crystal	symmetry	method	remark	highest-frequency Γ mode without LO–TO splitting [cm^-1]
rhombohedral intermetallic Ag8Cu	R-3	DFT (PBEsol)	without LO-TO splitting	178
orthorhombic GeSeTe	Pmm2	rVV10	without LO-TO splitting	267
BaGeAs	P-6m2	DFT (PBEsol)	without LO-TO splitting	177
orthorhombic Pt5PdGe2Si	Amm2	DFT (PBEsol)	without LO-TO splitting	344
rhombohedral ordered Cd0.8Zn0.2Se0.4Te0.6	R3m	DFT (PBEsol)	without LO-TO splitting	216
hexagonal intermetallic Y3NiIn2Ga3	P-62m	DFT (PBEsol)	without LO-TO splitting	190
tetragonal intermetallic TaIr2Ga	I4/mmm	PET-MAD-S 1.6 (machine-learned potential)	without LO-TO splitting	202
trigonal ordered K0.5Na0.5CdSb	P-3m1	PET-OMAD-S (machine-learned potential)	without LO-TO splitting	177